At the ωB97M-V//r2SCAN+rVV10 level, P(OMe)3 adsorbed on α-cristobalite SiO2(101) with 4.9 single silanols per nm² (coverage 0.61 per nm², intact) (remark: the same calculation in r2SCAN+rVV10 missed its lab check) shows an adsorption energy (negative if bound) of -0.83 eV.